First-principles data

Formula	System	Theory	Remark	Core-level C 1s binding energy (from the vacuum level of the adsorbate-free surface, calibrated to one measured line) [eV]
α-cristobalite SiO2(101) surface with 4.9 single silanol groups per nm²	C atom (in C6H20HfN3O3Sn; bonded to 3 H and N; one of 6 alike) of the adsorbed product of the step Hf-O-H* + Sn(NMe2)4 → Hf-O-Sn(NMe2)3* + HNMe2 (earlier: HfCl4 binds at O-H and loses Cl as HCl, then H2O replaces the grafted group's Cl with OH, releasing HCl (three times)), coverage 0.61 per nm²	HSE06 ΔSCF on r²SCAN+rVV10 geometries	its lab check passed, but had no case like this; the product may have lower forms	291.44